DFT results

Task: estimate the HSE06 (relaxed in HSE06) result for O vacancy in a-InGaZnO4 (quench rate 270 K/ps) (mean over samples) (remark: a learned potential made the glass; not checked against measurements; the RPA puts such levels lower in energy).
Answer: transition level below conduction band (+2/0, between each charge's most stable site) -0.08 eV

Task: estimate the DD-PBE0 result for oxygen interstitial defect in amorphous In-Ga-Zn oxide of metal composition In:Ga:Zn = 3:2:1 (at a site where it rests at charge 0 as a peroxide ion, with O bonded to Ga at 1.93 Å, In at 2.28 Å, and O bonded to In at 2.25 Å) (remark: a learned potential made the glass; not checked against measurements, and a related check on crystals missed; a single hole may be bound too weakly; one site in one model; a lower form of another sort isn't counted).
Answer: transition level below conduction band (-1/-2) 2.08 eV and transition level above valence band (-1/-2) 1.28 eV